According to r2SCAN meta-GGA, a Ga atom (bonded to 4 O; 3.69 Å from the defect) at an O vacancy (charge 0; the missing O was bonded to 2 Ga and 1 Zn; nearest metals Ga at 1.5 Å, Ga at 1.6 Å, Zn at 1.9 Å, Zn at 3.1 Å and Ga at 3.7 Å) in a-InGaZnO4 at a low density of 5.24 g/cm³ (remark: not checked against measurements; a learned potential made the glass; with the core hole its sign may differ) has an initial-state chemical shift of the Ga 1s binding energy from its mean in the defect-free film of -0.32 eV and an initial-state Ga 1s core-level binding energy shift relative to the same atom in the defect-free structure of -0.06 eV.